First-principles data

When Bi4In2SrBa2 [C2/m, no. 12] is calculated with r²SCAN+rVV10, the normalized first moment of the occupied Bi 6s projected density of states about E_F is -11.07 eV, the Bi 6p orbital occupancy per atom is 4.0 and the normalized first moment of the occupied Bi 6p projected density of states about E_F is -2.44 eV.
When NpSbTe [P4/nmm] is calculated with r²SCAN+rVV10, the normalized first moment of the occupied Sb 5p projected density of states about E_F is -2.77 eV, the Te 5s orbital occupancy per atom is 1.6, the normalized first moment of the occupied Te 5s projected density of states about E_F is -10.94 eV, the Te 5p orbital occupancy per atom is 4.3 and the normalized first moment of the occupied Te 5p projected density of states about E_F is -2.61 eV.
We ran r²SCAN+rVV10 on Bi2Y4AsS [P2/m, no. 10] and found that its normalized first moment of the occupied As 4s projected density of states about E_F is -11.29 eV, its As 4p orbital occupancy per atom is 4.0, its normalized first moment of the occupied As 4p projected density of states about E_F is -3.28 eV, its S 3p orbital occupancy per atom is 4.7 and its normalized first moment of the occupied S 3p projected density of states about E_F is -5.13 eV.
We ran DFT (r2SCAN) on InMn2Na3Se6 [C2/m, no. 12] and found that its normalized first moment of the occupied Se 4p projected density of states about E_F is -2.62 eV.
We ran r²SCAN+rVV10 on SnHgCu2Te2S2 [C2, no. 5] and found that its normalized first moment of the occupied S 3p projected density of states about E_F is -4.16 eV.
When Cu2Si2As3P [C2] is calculated with DFT (r2SCAN), the normalized first moment of the occupied As 4p projected density of states about E_F is -3.31 eV, the P 3p orbital occupancy per atom is 3.8 and the normalized first moment of the occupied P 3p projected density of states about E_F is -3.65 eV.
When Sn3AuTe4 [R3m, no. 160] is calculated with r²SCAN+rVV10, the normalized first moment of the occupied Te 5s projected density of states about E_F is -11.44 eV, the Te 5p orbital occupancy per atom is 4.3 and the normalized first moment of the occupied Te 5p projected density of states about E_F is -2.95 eV.
We ran r²SCAN+rVV10 on SnU3Cs3S8 [R-3m, no. 166] and found that its normalized first moment of the occupied Sn 5s projected density of states about E_F is -5.47 eV, its Sn 5p orbital occupancy per atom is 1.6, its S 3p orbital occupancy per atom is 4.6 and its normalized first moment of the occupied S 3p projected density of states about E_F is -3.36 eV.
We ran r²SCAN+rVV10 on Bi4AgTe7 [P-3m1, no. 164] and found that its normalized first moment of the occupied Te 5s projected density of states about E_F is -10.74 eV, its Te 5p orbital occupancy per atom is 4.4 and its normalized first moment of the occupied Te 5p projected density of states about E_F is -2.29 eV.
When Bi5SnLa2 [Cmmm, no. 65] is calculated with r²SCAN+rVV10, the normalized first moment of the occupied Sn 5p projected density of states about E_F is -2.51 eV, the Bi 6s orbital occupancy per atom is 1.8, the normalized first moment of the occupied Bi 6s projected density of states about E_F is -10.94 eV, the Bi 6p orbital occupancy per atom is 3.2 and the normalized first moment of the occupied Bi 6p projected density of states about E_F is -2.74 eV.
When K2LiTlSb2 [Ibam] is calculated with r²SCAN+rVV10, the normalized first moment of the occupied Sb 5s projected density of states about E_F is -8.45 eV, the Sb 5p orbital occupancy per atom is 4.1 and the normalized first moment of the occupied Sb 5p projected density of states about E_F is -1.50 eV.
When RbNiPuSe3 [P21/m] is calculated with r²SCAN+rVV10, the normalized first moment of the occupied Pu 5f projected density of states about E_F is -1.24 eV, the Se 4p orbital occupancy per atom is 4.6 and the normalized first moment of the occupied Se 4p projected density of states about E_F is -2.79 eV.